With DFT-r2SCAN, we obtain for YHf2N3 (I4/mmm) a density of electronic states g(E) within roughly 0.2 eV on either side of the Fermi level of 0.232 states/eV per atom.

Calculations on BaPd₂Al (Pmmn, orthorhombic) with DFT-HSE06 (remark: doubtful) yield a density of electronic states g(E) within roughly 0.2 eV on either side of the Fermi level of 0.317 states/eV per atom.

Calculations on TiSe (P6̄m2, hexagonal) with DFT (LDA) yield a density of electronic states g(E) within roughly 0.2 eV on either side of the Fermi level of 0.240 states/eV per atom and an average Fermi velocity of 2.068 10⁵ m/s.

With rMS-RPBEl, we obtain for TaAg (P4/mmm) a density of electronic states g(E) within roughly 0.2 eV on either side of the Fermi level of 0.862 states/eV per atom and an average Fermi velocity of 5.672 10⁵ m/s.

Calculations on HfPt₂Zn (P4/mmm, tetragonal) with OFR2 yield a density of electronic states g(E) within roughly 0.2 eV on either side of the Fermi level of 0.560 states/eV per atom.

With optB88-vdW, we obtain for Sc₂Y (I4/mmm, tetragonal) a density of electronic states g(E) within roughly 0.2 eV on either side of the Fermi level of 1.780 states/eV per atom and an average Fermi velocity of 2.510 10⁵ m/s.

With DFT-PBEsol, we obtain for ordered Be₂Zr₀.₅Ti₀.₅ (Immm, orthorhombic) ((001)-plane biaxial strain: +1%, cell clamped out of plane) a density of electronic states g(E) within roughly 0.2 eV on either side of the Fermi level of 0.562 states/eV per atom, a strain-induced change in total energy of 2.368 meV atom⁻¹ and a mean in-plane stress σ∥ (positive = tensile) of 2.950 GPa.

Calculations on Ti₄Zn (I4/mmm, tetragonal) (+2.4% (100) biaxial strain) with vdW-DF3-opt2 yield a density of electronic states g(E) within roughly 0.2 eV on either side of the Fermi level of 1.304 states/eV per atom.

Calculations on ordered In₀.₂Ga₀.₈Bi (I4̄m2, tetragonal) with HISS yield a density of electronic states g(E) within roughly 0.2 eV on either side of the Fermi level of 0.020 states/eV per atom.

Calculations on HfWGa (Imma, orthorhombic) with r2SCAN+SOC yield a density of electronic states g(E) within roughly 0.2 eV on either side of the Fermi level of 0.637 states/eV per atom.

With HSE12s, we obtain for CaPdAuAg (I-4m2) a density of electronic states g(E) within roughly 0.2 eV on either side of the Fermi level of 0.225 states/eV per atom and an average Fermi velocity of 10.53 10⁵ m/s.

With DFT (LDA), we obtain for W₂N (R3̄m, rhombohedral) (external pressure of 8 GPa) a density of electronic states g(E) within roughly 0.2 eV on either side of the Fermi level of 0.524 states/eV per atom and an average Fermi velocity of 4.254 10⁵ m/s.